With r²SCAN, we obtain for Hf₂TiC₂(0 1 0) surface [C2/m] (9.2-Å-thick slab) an E_surf of 1.8 J/m^2. With HSE12s, we obtain for the (110) surface of ScAuAg [P4/mmm] (9.9 Å film) (remark: doubtful: it includes the strain energy of another functional's geometry) an E_surf of 1.2 J/m^2. Calculations on AgRu(112̄0) surface [R3̄m] (5.4-Å-thick slab) with r²SCAN yield an E_surf of 1.6 J/m^2. Calculations on the (10-11) surface of Pt2Ag [P-3m1] (13.6 Å film) with HISS (remark: doubtful: it includes the strain energy of another functional's geometry) yield an E_surf of 1.7 J/m^2.